Calculated properties

compound	symmetry	system	functional	remark	result
argutite (germanium(IV) oxide)	-	Mo on the Ge site, M_tot = 2 μ_B at q = 0, M_tot = 3 μ_B at q = -1	DD-r2SCAN	-	offset ΔQ of the potential energy curve minima for charge states 0 and -1 0.88 amu^½ Å; largest shift in atomic position between the relaxed 0 and -1 charge states 0.07 Å
interstitial O defect in the near-interface region of an amorphous Al₂O₃/monolayer MoS₂ stack	-	0.4 Å into the monolayer MoS2 from interface 1, bonded to 1 S at charge 0, bonded to 2 Al + 1 H at charge -2	HSE06+D3(BJ)	one site in one model; one charge is only metastable; includes a wider rearrangement of the stack; the defect moves or rebonds away from this site; not converged with the cell's size; its depth differs with its charge; this method missed its lab check; includes rebonding	total mass-weighted displacement, 0/-1 9.7 amu^½ Å
hexagonal gallium mononitride	-	B–vacancy defect pair (B_Ga–V_N), total magnetic moment 1 μB for q = +2 and 0 μB for q = +1, metastable configuration at q = +1	HSE06	one charge is never the lowest (negative U)	offset ΔQ of the potential energy curve minima for charge states +2 and +1 3.79 amu^½ Å; largest shift in atomic position between the relaxed +2 and +1 charge states 0.28 Å
CuAu-I ordered In₀.₅Ga₀.₅As	-	Pd on the Ga site, M_tot = 0 μ_B at q = +1, M_tot = 1 μ_B at q = 0	HISS	-	offset ΔQ of the potential energy curve minima for charge states +1 and 0 1.40 amu^½ Å; largest shift in atomic position between the relaxed +1 and 0 charge states 0.05 Å
diamond cubic Si	Fd-3m	As on Si's site next to Sb on Si's site, net spin 1 μB at charge +1 and 0 μB at charge 0	HISS	it has rearranged away from the named sites; the pair isn't bound at some charges	offset ΔQ of the potential energy curve minima for charge states +1 and 0 8.64 amu^½ Å; largest shift in atomic position between the relaxed +1 and 0 charge states 0.89 Å
alpha-germanium	-	Ga–S defect pair (Ga_Ge–S_Ge), M_tot = 0 μ_B at q = +1, M_tot = 1 μ_B at q = 0	HSE06	depends on the cell's size	offset ΔQ of the potential energy curve minima for charge states +1 and 0 1.31 amu^½ Å; largest shift in atomic position between the relaxed +1 and 0 charge states 0.07 Å
N-vacancy defect near the interface between SiO₂ and GaN(11̄00)	-	4.4-Å depth into GaN relative to interface 1, bonded to 4 Ga atoms	HSE06	one site in one model; this method missed its lab check	total mass-weighted displacement, +3/+1 7.9 amu^½ Å
interstitial H in the Al₂O₃/Si(001) interface region	-	0.5 Å into the amorphous Al2O3 from interface 1, the upper (001) face of Si against Al2O3, bonded to 1 O at charge +1, bonded to 1 Al at charge -1	HSE06	one site in one model; its depth differs with its charge; this method missed its lab check; includes rebonding	total mass-weighted displacement, +1/-1 8.2 amu^½ Å
β-trisilicon tetranitride	-	vacancy–H defect pair (V_N–Hᵢ), at the N site with 3 Si neighbors (average distance 1.74 Å), spin moment 0 μB in the 0 charge state and 1 μB in the -1 charge state, with the 0 charge state in a metastable structure	DD-r2SCAN	one charge is never the lowest (negative U)	offset ΔQ of the potential energy curve minima for charge states 0 and -1 2.58 amu^½ Å; largest shift in atomic position between the relaxed 0 and -1 charge states 0.62 Å
alpha-quartz silicon(IV) oxide	P3₂21, #154	interstitial F atom, M_tot = 1 μ_B at q = 0, M_tot = 0 μ_B at q = -1	HSE06	-	offset ΔQ of the potential energy curve minima for charge states 0 and -1 4.30 amu^½ Å; largest shift in atomic position between the relaxed 0 and -1 charge states 0.48 Å
O vacancy near the interface of Hf₀.₅Zr₀.₅O₂/SiO₂ on the (001) surface of Si	-	4.6 Å into the amorphous Hf0.5Zr0.5O2 from interface 2, the first interface of SiO2 with Hf0.5Zr0.5O2, at a site bonded to 2 Hf + 1 Zr	HSE06	one site in one model; one charge is only metastable; the glass itself may hold the carrier; a nearby site is lower; a lower state of another sort isn't counted; not converged with the cell's size; this method missed its lab check; includes rebonding	total mass-weighted displacement, +1/0 17.8 amu^½ Å
α-aluminum(III) oxide	-	interstitial Pt atom, M_tot = 1 μ_B at q = +1, M_tot = 0 μ_B at q = 0	HISS	-	offset ΔQ of the potential energy curve minima for charge states +1 and 0 12.50 amu^½ Å; largest shift in atomic position between the relaxed +1 and 0 charge states 0.79 Å